Calculated properties

According to r²SCAN+rVV10 on rescaled rev-vdW-DF2 geometries, In in place of one Co atom 3.0 Å below the Co/Si-terminated CoSi(100) surface (remark: the same calculation in rev-vdW-DF2 missed its lab check on pure metals; the slab may have a lower magnetic state; metastable, as a structure with a displaced host atom lies over 1 eV lower) has a segregation energy (from the like site 4.3 Å deep, negative if this site is favored) of -0.71 eV.